Simulation summary

r2SCAN predicts that Ti$_{9}$C$_{7}$Bi$_{2}$ in P$\bar{3}$m1, #164 has an E$_{f}$ of -0.80 eV atom⁻¹.
r2SCAN gives the (10$\bar{1}$0) SnGeTeSe surface in P6$_{3}$mc, #186 a γ$_{surf}$ of 0.30 J/m2.
HSE06 predicts that Zn$_{3}$Ga$_{4}$Ge$_{3}$N$_{10}$ in P2$_{1}$, #4 has an average volume per atom of 11.4 Å^3/atom.
r2SCAN gives LiBaAlAs2 in Fddd a crystallographic density D$_{x}$ of 4.52 g/cm^3 and an E$_{coh}$ of 3.67 eV atom⁻¹.
r2SCAN+rVV10 gives the (010) surface of CsZr4Si4Te4 in Cmmm a work function φ of 1.03 eV.
G₀W₀@r2SCAN (with r2SCAN's spin-orbit coupling added) gives Sr$_{3}$Ga$_{2}$Ge$_{4}$O$_{14}$ in P321, #150 a theoretical spin-orbit-corrected G0W0 minimum direct gap of 5.60 eV and a lowest direct bandgap relative to the fundamental bandgap (one-shot GW with spin-orbit interaction) of 0.17 eV.
r2SCAN gives ReAu$_{5}$Bi$_{3}$Sb$_{9}$ in P$\bar{3}$, #147 a bulk modulus of 81 GPa.
r2SCAN predicts that Zr$_{3}$O$_{3}$N$_{2}$ in Cmcm, #63 has an E$_{f}$ of -2.91 eV atom⁻¹.
DD-RSH-CAM, as a correction to r2SCAN+rVV10 predicts that the (001) Zn$_{9}$O$_{8}$(OH)F surface in P2$_{1}$, #4 has an ionisation energy (DD-RSH-CAM) of 9.84 eV and an electron affinity χ calculated with DD-RSH-CAM of 5.65 eV.
r2SCAN gives Na$_{4}$CuCl$_{5}$ in C2/m, #12 an average volume per atom of 22.4 Å^3/atom.
r2SCAN+rVV10 gives interstitial Cu in Mg2Sn3Se7S in P213 a relaxation volume of one Cu interstitial of 7.0 Å3 and a change in the cell's net magnetic moment due to a single copper interstitial of 0.00 Bohr magnetons.
r2SCAN+rVV10 gives BeSb2 in C2/c an E$_{f}$ of 0.01 eV atom⁻¹.
r2SCAN predicts that SrPtZn in P63/mmc has an average volume per atom of 23.5 Å^3/atom.
a fit to the RPA's screening (on r2SCAN's bands) gives Ga$_{13}$BiAs$_{12}$ in R3, #146 a screening wave vector of 1.18 Å⁻¹.
HSE06 predicts that Mg$_{3}$SiO in P4/mbm, #127 has an average volume per atom of 14.7 Å^3/atom.
r2SCAN predicts that TaSb$_{3}$O$_{10}$ in P1, #1 has a crystallographic density D$_{x}$ of 7.17 g/cm^3, a ΔE vs. competing phases of -6 meV/atom and an E$_{coh}$ of 4.95 eV atom⁻¹.
r2SCAN+rVV10 predicts that the (110) InAs surface has a γ$_{surf}$ of 0.69 J/m2. Experiment gives the (110) surface of InAs (F-43m) a surface energy of 0.43 J/m² (single crystal, (110) face, indentation).
r2SCAN predicts that Y$_{4}$Sc$_{3}$S$_{8}$ in R$\bar{3}$m, #166 has a crystallographic density D$_{x}$ of 3.99 g/cm^3, a ΔE vs. competing phases of 23 meV/atom, an E$_{coh}$ of 5.74 eV atom⁻¹ and a density of states at the Fermi energy of 0.36 per eV per atom.
DD-RSH-CAM with spin-orbit coupling gives W3SeF16 in P1 a theoretical E$_{g}$^dir − E$_{g}$ (DD-RSH-CAM) of 0.07 eV.
r2SCAN+rVV10 gives Sr$_{3}$IrO$_{6}$ in R$\bar{3}$, #148 an average volume per atom of 14.7 Å^3/atom.
r2SCAN gives the (100) rock-salt LaAs surface a work function φ of 3.79 eV.
r2SCAN+rVV10 gives the (110) surface of Sb(BF4)F4 in Cmcm a γ$_{surf}$ of 0.11 J/m2.
the study of a defect (r2SCAN, against HSE06's band edges) gives P on S's site in CdGa2S4 in C2 an energy of formation of the defect with the Fermi energy at the gap centre, in the growth limit that favours it of 1.30 eV.
r2SCAN predicts that KSc$_{4}$As$_{2}$Te$_{3}$ in P6$_{3}$/mmc, #194 has an elastic shear modulus of 36 GPa and a modulus of elasticity of 89 GPa.
r2SCAN gives Cu3Ge in I4/mmm an elastic shear modulus of 48 GPa and a modulus of elasticity of 129 GPa.
r2SCAN gives RbHf3N4 in P63mc (remark: the magnetic order is undecided) a magnetic moment of 0.06 Bohr magnetons per atom.
r2SCAN gives the (001) Th$_{4}$Ge$_{3}$Bi surface in Pmmm, #47 (remark: on the ThGe side of (001), N next to Th, H to Ge and Th) a r2SCAN activation energy for dissociation of adsorbed NH$_{3}$ of 0.96 eV, a r2SCAN saddle-point energy for NH$_{3}$ dissociation of -0.1 eV and a r2SCAN final-state (FS) energy of NH$_{3}$ split into neighbouring adsorbates of -0.79 eV.
r2SCAN gives the (106) surface of Zn6As3Br2Cl in I212121 a γ$_{surf}$ of 0.41 J/m2.
r2SCAN+rVV10 predicts that Sr$_{2}$CdF$_{6}$ in I4/mmm, #139 has a bulk modulus of 89 GPa.
RPBE gives the (011) Ni$_{3}$AuGe$_{4}$ surface in Pm, #6 (slab: large) a RPBE-calculated hydrogen adsorption energy ΔE_H* of -0.04 eV, a RPBE-calculated chlorine adsorption energy ΔE_Cl* of -0.71 eV and a DFT-RPBE ΔΔE_ads(H − Cl) of 0.67 eV.
r2SCAN gives Cs2Zr11Al3Sb2 in I4/mmm a magnetic moment of 0.00 Bohr magnetons per atom.
LAK gives Ba20Ca20Mg19Si3P38 in Cm (no spin) an average volume per atom of 26.9 Å^3/atom.